First-principles data

formula	space group	system	method	remark	result
monoclinic Ga<sub>2</sub>O<sub>3</sub>	-	carbon at an interstitial site (C<sub>i</sub>), charge +4, Cs symmetry, local vibrational mode: the 4th highest of 4 found about its light atoms	r2SCAN	its lab check passed, but had no case like this; further local modes may be missing; may lie within the host's longitudinal optical band	harmonic vibrational frequency shift on substituting ¹³C for the defect's ¹²C -23.3 cm⁻¹
2H-WS2	P63/mmc	interstitial H next to interstitial H, 2H polytype, at the measured lattice, charge 0, C2h symmetry, local vibrational mode: the highest of 5, mainly a stretch of H-H	r2SCAN	-	harmonic isotopic wavenumber shift for H → D substitution at both H sites of the defect -1213.4 cm⁻¹; harmonic frequency ratio r = ω(H,H)/ω(D,D) for the doubly deuterated defect 1.414
quartz (SiO<sub>2</sub>)	P3<sub>2</sub>21	carbon–nitrogen complex (C<sub>Si</sub>–N<sub>O</sub>), charge 0, C1 symmetry, local vibrational mode: the 2nd highest of 4, mainly a stretch of O-C, in a phonon gap	r2SCAN	its lab check passed, but had no case like this	harmonic vibrational frequency shift on substituting ¹³C for the defect's ¹²C -13.1 cm⁻¹; harmonic isotopic shift on replacing ¹⁶O with ¹⁸O at a site 1.40 Å from the defect's C -18.2 cm⁻¹
4H-SiC	P6<sub>3</sub>mc	aluminum–carbon complex (Al<sub>Si</sub>–C<sub>i</sub>), 4H polytype, charge 0, Cs symmetry, local vibrational mode: the highest of 2, mainly a stretch of C-C	r2SCAN	-	harmonic vibrational frequency shift on substituting ¹³C for the defect's ¹²C -34.8 cm⁻¹; ¹²C→¹³C isotope shift of the harmonic frequency for one C atom 1.29 Å from the defect's C -34.6 cm⁻¹
diamond cubic Si	Fd-3m	B on Si's site next to Ge on Si's site, charge -1, C3v symmetry, local vibrational mode: the 2nd highest of 2	r2SCAN	-	isotopic shift Δν in the harmonic approximation (¹⁰B relative to ¹¹B at the B atom of the defect) 23.0 cm⁻¹
periclase (MgO)	-	nitrogen–hydrogen complex (N<sub>O</sub>–H<sub>i</sub>), charge 0, C3v symmetry, local vibrational mode: the 2nd highest of 2, a bend or wag of H across its bond to N, 2-fold degenerate	r2SCAN	-	H→D isotope shift of the defect's harmonic vibrational frequency -325.6 cm⁻¹; harmonic H/D frequency ratio with the defect's H replaced by D 1.372
α-Al<sub>2</sub>O<sub>3</sub>	-	carbon replacing aluminum (C<sub>Al</sub>), charge +1, C3 symmetry, local vibrational mode: the highest of 2, 2-fold degenerate	r2SCAN	its lab check passed, but had no case like this	harmonic vibrational frequency shift on substituting ¹³C for the defect's ¹²C -41.0 cm⁻¹
monoclinic HfO<sub>2</sub>	-	silicon–tin complex (Si<sub>Hf</sub>–Sn<sub>Hf</sub>), charge -2, C1 symmetry, local vibrational mode: the highest of 3, mainly a stretch of O-Si	r2SCAN	its lab check passed, but had no case like this; the structure may be metastable in r2SCAN	²⁸Si→³⁰Si isotope shift of the harmonic frequency for the defect's Si atom -4.7 cm⁻¹; harmonic isotopic shift on replacing ¹⁶O with ¹⁸O at a site 1.63 Å from the defect's Si -37.1 cm⁻¹